Simulation summary

DFT (PBEsol) run on SrCaAg in C2/m finished: E_form = -0.21 eV/atom
MACE-MPA-0 (machine-learned potential) run on TiSi4C5 in I-4, point defect Si_C⁰ (next to 3 Si and 1 Ti), 40-atom cell, from the pure elements finished: defect formation enthalpy ΔH_f = 2.37 eV
r2SCAN meta-GGA run on PbTe2 in Pnnm finished: average volume per atom = 39.6 Å³/atom
HISS run on Cu4Al, (110) film, about 12 Å thick ({210} on the underlying cubic axes) finished: theoretical electronic band gap = 0.00 eV